Calculations on the bcc Mo(110) metal-to-metal contact with an interfacial layer of melt-quenched TaN, ca. 20 Å thick (average over 3 small realizations, bottom layer first, close-packed rows parallel) with r2SCAN + Landauer transport (remark: this method missed its lab check on sharp joins of pure metals; a learned potential made the glass) yield a RA product of 8.01 fΩ m².
Calculations on the Σ51 (772)[1-10] symmetric tilt grain boundary in bcc W with PBEsol + Landauer transport (remark: the same calculation in r2SCAN missed its lab check) yield a RA product of 1.51 fΩ m², a R̄ of 57.6 % and a Landauer G/A of 0.3816 ×10¹⁵ S/m².
Calculations on the fcc Cu(111) / 7 atomic planes of Ta-terminated rock-salt TaN(111) / 4 atomic planes of hcp Ru(0001) / fcc Cu(111) junction (listed from the bottom up, matched at 13:9:12:13 surface cells, strained by up to 1.6%, each crystal's close-packed rows turned from the last one's by 14° then 30° then 16°, the two leads aligned) with r2SCAN + Landauer transport (remark: this method missed its lab check on sharp joins of pure metals; an idealized interface; a lower structure may exist) yield a RA product of 2.66 fΩ m², a R̄ of 74.7 % and a Landauer G/A of 0.2809 ×10¹⁵ S/m².
With PBEsol + SOC + Landauer transport, we obtain for the (40-43) twin boundary in WC-type WC (remark: the same calculation in r2SCAN missed its lab check on pure metals' clean boundaries) a RA product of 5.63 fΩ m², a R̄ of 61.0 % and a Landauer G/A of 0.1084 ×10¹⁵ S/m².
Calculations on the asymmetric 38.8° grain boundary (-8 -11 10)/(16 -5 -2) (Σ95) in fcc Ir with PBEsol + SOC + Landauer transport (remark: the same calculation in r2SCAN missed its lab check) yield a RA product of 0.663 fΩ m², a R̄ (incident from (8̄ 1̄1 10) grain) of 54.2 %, a R̄ (incident from (16 5̄ 2̄) grain) of 56.9 % and a Landauer G/A of 0.8377 ×10¹⁵ S/m².
Calculations on the a fault with a vector of about [0.58 -0.66 0.5], which began as the Rh-rich antiphase boundary on (2 1 0) with displacement vector 1/2[1 -1 1] in CsCl-type RhAl with LAK + Landauer transport (remark: the same calculation in r2SCAN missed its lab check on pure metals' clean boundaries; it slid to another displacement vector as it relaxed) yield a RA product of 1.46 fΩ m², a R̄ of 38.1 % and a Landauer G/A of 0.2612 ×10¹⁵ S/m².
Calculations on the Σ3 (110)/(114)[1-10] asymmetric tilt grain boundary in L12 Al3Sc with r2SCAN + Landauer transport (remark: this method missed its lab check on pure metals' clean boundaries; a lower structure may exist) yield a RA product of 1.50 fΩ m², a R̄ (incident from (110) grain) of 46.1 %, a R̄ (incident from (114) grain) of 46.6 % and a Landauer G/A of 0.3081 ×10¹⁵ S/m².
With PBEsol + Landauer transport, we obtain for the bcc Mo(110) / 7.1 Cl atoms per nm² / bcc W(110) junction (bottom-up layer order, up to 0.3% applied strain, close-packed rows parallel) (remark: the same calculation in r2SCAN missed its lab check on sharp joins of pure metals; an idealized interface; a lower structure may exist) a RA product of 1.70 fΩ m², a mean reflection coefficient for electrons arriving from the bottom Mo layer of 68.7 %, a R̄ (incident from top W) of 58.0 % and a Landauer G/A of 0.3727 ×10¹⁵ S/m².
With LAK + Landauer transport, we obtain for the Σ5 (430)/(100)[001] asymmetric tilt grain boundary in bcc Mo (remark: the same calculation in r2SCAN missed its lab check) a RA product of 0.997 fΩ m², a R̄ (incident from (430) grain) of 52.5 %, a R̄ (incident from (100) grain) of 54.9 % and a Landauer G/A of 0.5386 ×10¹⁵ S/m².
With PBEsol + Landauer transport, we obtain for the (1 1 10)[1-10] symmetric tilt grain boundary in C11b MoSi2 (remark: the same calculation in r2SCAN missed its lab check on pure metals' clean boundaries; sensitive to the cell, as the crystal has few channels) a RA product of 9.94 fΩ m², a R̄ of 60.0 % and a Landauer G/A of 0.06031 ×10¹⁵ S/m².
With PBEsol + Landauer transport, we obtain for the MnP-type NiSi(010) / 4 atomic planes of hcp Ti(0001) / MnP-type NiSi(010) junction (bottom-up layer order, 1:4:1 surface meshes in the common cell, largest strain 3.4%, in-plane misorientation of close-packed rows 13° between layers 1 and 2 and 13° between layers 2 and 3) (remark: the same calculation in r2SCAN missed its lab check on sharp joins of pure metals; an idealized interface; a layer is distorted or partly rebuilt; its magnetic state is unsure) a RA product of 3.32 fΩ m², a R̄ of 66.3 % and a Landauer G/A of 0.1997 ×10¹⁵ S/m².
With r2SCAN + Landauer transport, we obtain for the θ-CuAl₂(110) homojunction with Al/Al₂ terminations and an interfacial H coverage of 8.2 atoms nm⁻² (stack given from the bottom upwards, close-packed rows aligned) (remark: this method missed its lab check on sharp joins of pure metals; an idealized interface) a RA product of 0.690 fΩ m², a R̄ of 38.2 % and a Landauer G/A of 0.5534 ×10¹⁵ S/m².
With LAK + Landauer transport, we obtain for the Al-rich antiphase boundary on (1 1 1) with displacement vector 1/2[1 0 0] in fluorite PtAl2 (remark: the same calculation in r2SCAN missed its lab check on pure metals' clean boundaries) a RA product of 0.579 fΩ m², a R̄ of 35.0 % and a Landauer G/A of 0.6042 ×10¹⁵ S/m².
With r2SCAN + Landauer transport, we obtain for the Os2Al3-type Ru2Al3(110) / 3.2 O atoms per nm² / Os2Al3-type Ru2Al3(110) junction (listed from the bottom up, close-packed rows parallel) (remark: this method missed its lab check on sharp joins of pure metals; an idealized interface) a RA product of 1.06 fΩ m², a R̄ of 35.4 % and a Landauer G/A of 0.3321 ×10¹⁵ S/m².
With r2SCAN + Landauer transport, we obtain for the 70.5° [110] (0 0 1)/(2̄ 2 1) ATGB in RuAl (CsCl structure) (remark: this method missed its lab check on pure metals' clean boundaries; without spin, though a magnetic state lies lower) a RA product of 1.74 fΩ m², a R̄ (incident from (0 0 1) grain) of 68.6 %, a R̄ (incident from (2̄ 2 1) grain) of 70.8 % and a Landauer G/A of 0.4001 ×10¹⁵ S/m².
Calculations on the Σ13 (431)[-111] symmetric tilt grain boundary in fluorite NiSi2 with LAK + Landauer transport (remark: the same calculation in r2SCAN missed its lab check on pure metals' clean boundaries) yield a RA product of 4.24 fΩ m², a R̄ of 69.2 % and a Landauer G/A of 0.1632 ×10¹⁵ S/m².
With PBEsol + Landauer transport, we obtain for the a fault with a vector of about [0.67 -0.33 0.16], which began as the Al-rich antiphase boundary on (1 1 1) with displacement vector 1/2[1 -1 1] in CsCl-type IrAl (remark: the same calculation in r2SCAN missed its lab check on pure metals' clean boundaries; it slid to another displacement vector as it relaxed; may not be converged) a RA product of 4.77 fΩ m², a R̄ of 60.9 % and a Landauer G/A of 0.1278 ×10¹⁵ S/m².
Calculations on the Σ39 (111) twist grain boundary in fcc Al with r2SCAN + Landauer transport (remark: this method missed its lab check) yield a RA product of 0.293 fΩ m², a R̄ of 29.1 % and a Landauer G/A of 0.9920 ×10¹⁵ S/m².
Calculations on the Ru(0001) (A3)/Ir(111) (A1) heterojunction (bottom-up layer order, up to 0.3% applied strain, close-packed rows parallel) with r2SCAN + Landauer transport (remark: this method missed its lab check; an idealized interface) yield a RA product of 0.307 fΩ m², a mean reflection coefficient for electrons arriving from the bottom Ru layer of 31.4 %, a R̄ (incident from top Ir) of 39.4 % and a Landauer G/A of 1.153 ×10¹⁵ S/m².
Calculations on the asymmetric 46.8° grain boundary (1 -12 8)/(14 -3 2) (Σ19) in fcc Rh with LAK + Landauer transport (remark: the same calculation in r2SCAN missed its lab check) yield a RA product of 0.317 fΩ m², a R̄ (incident from (1 1̄2 8) grain) of 42.6 %, a R̄ (incident from (14 3̄ 2) grain) of 43.4 % and a Landauer G/A of 1.355 ×10¹⁵ S/m².
With LAK + Landauer transport, we obtain for the bcc W(110) / 4 atomic planes of hcp Ti(0001) / hcp Ru(0001) junction (bottom-up layer order, 10:9:12 surface meshes in the common cell, largest strain 3.8%, in-plane misorientation of close-packed rows 0° between layers 1 and 2 and 29° between layers 2 and 3) (remark: the same calculation in r2SCAN missed its lab check on sharp joins of pure metals; an idealized interface) a RA product of 3.80 fΩ m², a mean reflection coefficient for electrons arriving from the bottom W layer of 69.5 %, a R̄ (incident from top Ru) of 88.1 % and a Landauer G/A of 0.2074 ×10¹⁵ S/m².
With PBEsol + Landauer transport, we obtain for the bcc Mo(110) metal-to-metal contact with an interfacial layer of melt-quenched TiN, ca. 15 Å thick (small samples, N = 3, lowest-energy one taken, film stack named from the bottom layer upward, close-packed directions parallel) (remark: the same calculation in r2SCAN missed its lab check on sharp joins of pure metals; a learned potential made the glass) a RA product of 4.66 fΩ m², a R̄ of 84.8 % and a Landauer G/A of 0.1820 ×10¹⁵ S/m².
Calculations on the Σ55 (9-52)[11-2] symmetric tilt grain boundary in bcc Ta with PBEsol + Landauer transport (remark: the same calculation in r2SCAN missed its lab check; may depend on the cell's size) yield a RA product of 1.08 fΩ m², a R̄ of 65.7 % and a Landauer G/A of 0.6105 ×10¹⁵ S/m².
Calculations on the Σ3 (110) twist grain boundary in bcc Nb with LAK + Landauer transport (remark: the same calculation in r2SCAN missed its lab check) yield a RA product of 0.487 fΩ m², a R̄ of 47.3 % and a Landauer G/A of 0.9721 ×10¹⁵ S/m².